DFT results

crystal, symmetry, theory, result
CsNdHgTe3, "Cmcm, orthorhombic", r²SCAN+rVV10, conduction-band effective mass 0.31 m0
ZrRuIrSn, "I-4m2, tetragonal", DFT-r2SCAN, ⟨q_Bader⟩(Zr) 1.70 e; ⟨q_Bader⟩(Ru) -0.79 e; ⟨q_Bader⟩(Ir) -1.41 e; ⟨q_Bader⟩(Sn) 0.50 e